Compound & Symmetry & Functional & Distance to the next valence band [eV] \\
\hline
Pb$_{4}$IF$_{7}$ & Cmcm & r2SCAN meta-GGA & 0.00 \\
magnesium zirconium palladium antimonide (MgZrPd$_{2}$Sb$_{2}$) & I$\bar{4}$2d & r2SCAN meta-GGA & 0.13 \\
silver copper chloride (Ag$_{4}$CuCl$_{5}$) & R3m & r2SCAN+rVV10 & 0.00 \\
strontium hafnium sulfide (SrHfS$_{3}$) & R$\bar{3}$ & r2SCAN+rVV10 & 0.08 \\
ZnSnAsP & I2$_{1}$2$_{1}$2$_{1}$ & r2SCAN meta-GGA & 0.00 \\
magnesium mercury zinc selenide (Mg$_{2}$HgZn$_{2}$Se$_{5}$) & I$\bar{4}$m2 & r2SCAN+rVV10 & 0.00 \\
C$_{7}$H$_{5}$ClN$_{4}$O & P2$_{1}$/c & r2SCAN+rVV10 & 0.00 \\
Ag3InZrTe4 & P-43m & r2SCAN+rVV10 & 0.18 \\
C$_{10}$H$_{19}$Cl$_{2}$N$_{5}$O$_{2}$ & P2$_{1}$ & r2SCAN+rVV10 & 0.00 \\
BeAl2S4 & I-4 & r2SCAN meta-GGA & 0.00 \\
Sr$_{6}$CaSn(BO$_{3}$)$_{6}$ & R$\bar{3}$ & r2SCAN meta-GGA & 0.00 \\
cobalt scandium iodide (CoSc$_{7}$I$_{12}$) & R$\bar{3}$ & r2SCAN+rVV10 & 0.00 \\
SnSbBS$_{4}$ & P2$_{1}$ & r2SCAN+rVV10 & 0.33 \\
Na₂ZnB₆O₁₁ & C2/c, #15 & r2SCAN meta-GGA & 0.00 \\
LaBi2O4F & P4/mmm & r2SCAN meta-GGA & 0.31 \\
KBi(IO$_{3}$)$_{3}$(OH) & P$\bar{1}$ & r2SCAN meta-GGA & 0.20 \\
C26H18Cl2N2Pd & P-1 & r2SCAN+rVV10 & 0.10 \\
KBeCl3 & C2/m & r2SCAN+rVV10 & 0.00 \\
Ag$_{3}$IF$_{2}$ & C2/m & r2SCAN meta-GGA & 0.00 \\
Ba$_{2}$(NO$_{3}$)(OH)$_{3}$ & P$\bar{6}$2m & r2SCAN meta-GGA & 0.13 \\
barium erbium silver sulfide (BaErAgS$_{3}$) & C2/m & r2SCAN meta-GGA & 0.50 \\
(H$_{3}$O)SbF$_{6}$ & I2$_{1}$3 & r2SCAN+rVV10 & 0.03 \\
Ba$_{3}$TeO$_{6}$ & R$\bar{3}$ & r2SCAN meta-GGA & 0.09 \\
Tl₃Dy₂ErTe₆ & C2/m, #12 & r2SCAN+rVV10 & 0.91 \\